## Ti3CrC4 (space group R-3m)
DFT-r2SCAN results
magnetic moment: 0.19 μB per atom

## LaMn2SiN (space group Cmcm), uniaxially strained by +1.5% along [100], zero transverse strain
DFT-PBEsol results
magnetic moment: 0.00 μB per atom